{"formula": "Y2Pd3AuSi4", "sg": "P-4m2", "xc": "r²SCAN", "permittivity at 633 nm (ε1)": -3.3, "permittivity at 633 nm (ε2)": 12}
{"formula": "Rh2NiSi", "sg": "Fm-3m", "xc": "r²SCAN", "permittivity at 633 nm (ε1)": 3.9, "permittivity at 633 nm (ε2)": 25}
{"formula": "Ca2LaMgN", "sg": "P4/mmm", "xc": "r2SCAN+rVV10", "permittivity at 633 nm (ε1)": 7.3, "permittivity at 633 nm (ε2)": 9.2}
{"formula": "TiIrAl", "sg": "P6_3/mmc", "xc": "r²SCAN", "permittivity at 633 nm (ε1)": -8.6, "permittivity at 633 nm (ε2)": 22}
{"formula": "Hf3Au2In3", "sg": "P-62m", "xc": "r²SCAN", "permittivity at 633 nm (ε1)": -5.2, "permittivity at 633 nm (ε2)": 20}
{"formula": "Y3Cu2Au4", "sg": "C2/m", "xc": "r²SCAN", "permittivity at 633 nm (ε1)": -11, "permittivity at 633 nm (ε2)": 10}
{"formula": "Sc5Pt9Si7", "sg": "P-6", "xc": "r²SCAN", "permittivity at 633 nm (ε1)": 12, "permittivity at 633 nm (ε2)": 24}
{"formula": "ZrCoCuIn", "sg": "F-43m", "xc": "r²SCAN", "permittivity at 633 nm (ε1)": 4.2, "permittivity at 633 nm (ε2)": 16}
{"formula": "TaV4W3", "sg": "Pmmm", "xc": "r²SCAN", "permittivity at 633 nm (ε1)": 3.3, "permittivity at 633 nm (ε2)": 24}
{"formula": "Sr2ZrNbO6", "sg": "Fm-3m", "xc": "r²SCAN", "permittivity at 633 nm (ε1)": 1.3, "permittivity at 633 nm (ε2)": 0.16}
{"formula": "Sr2Pd6SnAs", "sg": "R-3m", "xc": "r²SCAN", "permittivity at 633 nm (ε1)": -0.23, "permittivity at 633 nm (ε2)": 17}
{"formula": "YRh2Ge2", "sg": "P4/nmm", "xc": "r²SCAN", "permittivity at 633 nm (ε1)": -4.4, "permittivity at 633 nm (ε2)": 17}